Q: What does HSE06 give for the (101) surface of Na2ZnS2 (Ibam) (ending in Na over S, from the bulk band edges)?
A: The ionization potential is 6.0 eV.

Q: What does r²SCAN+U give for a (20-1) slab of NiMnP2O7 (C2) (terminated by O over O, a half-occupied layer of NiMnP2O2 and O, from the bulk band edges)?
A: The ionization potential is 7.5 eV.

Q: What does HSE06 give for a (0001) slab of Cs3Cr2Br9 (P63/mmc) (terminated by Cs over 3 Br, from the bulk band edges)?
A: The ionization potential is 6.8 eV.

Q: What does HSE06 give for a (01-12) slab of Sr3GaRhO6 (R-3c) (terminated by a half-occupied layer of SrGa over O, from the bulk band edges)?
A: The ionization potential is 4.0 eV.

Q: What does HSE06 give for the (01-12) surface of NaMn(CN)3 (R-3) (ending in N over NaC, from the bulk band edges)?
A: The ionization potential is 6.6 eV.

Task: estimate the HSE06 result for a (001) slab of Ca2FeN2 (C2/m) (terminated by Fe over N, from the bulk band edges).
Answer: ionization potential 3.5 eV

Q: What does HSE06 give for the (110) surface of MgZnS2 (Pna21) (ending in ZnS over MgS, from the bulk band edges)?
A: The ionization potential is 7.0 eV.

Task: estimate the r2SCAN result for a (101) slab of Pr2O2Te (I4/mmm) (terminated by Pr over O, from the bulk band edges) (remark: 4f levels left out).
Answer: ionization potential 2.9 eV

Task: estimate the r²SCAN+rVV10 result for a (10-10) slab of Rb3Nb2Br9 (P63/mmc) (terminated by Br over a half-occupied layer of Rb and 4 Br, from the bulk band edges).
Answer: ionization potential 4.5 eV

Task: estimate the HSE06 result for a (001) slab of perovskite YRuO3 (terminated by 2 O over O, from the bulk band edges).
Answer: ionization potential 5.2 eV

Task: estimate the r2SCAN result for a (111) slab of SrS (Pm-3m) (terminated by a half-occupied layer of S over Sr, from the bulk band edges).
Answer: ionization potential 4.5 eV

Q: What does HSE06 give for the (100) surface of Ba3Al10GeO20 (C2/m) (ending in 2 O over Ba, from the bulk band edges)?
A: The ionization potential is 6.6 eV.

Q: What does HSE06 give for the (001) surface of C2H4O6P2Sn2 (P21/c) (ending in Sn over O, HO, H, P, C, O and Sn, from the bulk band edges)?
A: The ionization potential is 5.0 eV.

Q: What does r2SCAN give for the (130) surface of RbGd2CuS4 (Cmcm) (ending in half a plane of Cu over Rb, from the bulk band edges)?
A: The ionization potential is 4.2 eV.

Task: estimate the r²SCAN+rVV10 result for the (10-10) surface of CdS (P63mc) (ending in half a plane of Cd2S2 over CdS, from the bulk band edges).
Answer: ionization potential 6.5 eV
When CdS (phase not stated) is measured, the ionisation energy is 7.26 eV (photothreshold).

Q: What does r²SCAN+U give for the (011) surface of Zn2Ni11O13 (Immm) (ending in half a plane of O over Ni, O, Ni, O, Ni, O, Zn, O, Ni, O, Ni, O, Ni, O and Ni, from the bulk band edges)?
A: The ionization potential is 5.5 eV.

Q: What does HSE06 give for a (110) slab of SnP2O6 (P21/c) (terminated by O over O, P, 3 O, PO, SnO, PO and P, from the bulk band edges)?
A: The ionization potential is 8.1 eV.

Task: estimate the r2SCAN result for a (0001) slab of Li3As (P63/mmc) (terminated by Li over LiAs, from the bulk band edges).
Answer: ionization potential 3.1 eV

Q: What does HSE06 give for a (10-10) slab of BaBPO5 (P3221) (terminated by a half-occupied layer of O over a half-occupied layer of O and BaP, from the bulk band edges)?
A: The ionization potential is 8.0 eV.

Task: estimate the HSE06 result for a (11-1) slab of Ag2PbO2 (C2/c) (terminated by a half-occupied layer of Ag over PbO, from the bulk band edges).
Answer: ionization potential 5.2 eV

Q: What does r2SCAN give for a (100) slab of BaCaSn2O6 (Pmn21) (terminated by BaCaO2 over O, from the bulk band edges)?
A: The ionization potential is 4.4 eV.

Task: estimate the HSE06 result for the (010) surface of BaSrMgAsP (Cmc21) (ending in Ba over P, from the bulk band edges).
Answer: ionization potential 2.9 eV

Q: What does r2SCAN give for a (121) slab of Ca2SiS4 (Pnma) (terminated by S over 2 S, from the bulk band edges)?
A: The ionization potential is 6.5 eV.

Q: What does HSE06 give for a (110) slab of ZnBeSe2 (Pna21) (terminated by Se over Be, from the bulk band edges)?
A: The ionization potential is 6.3 eV.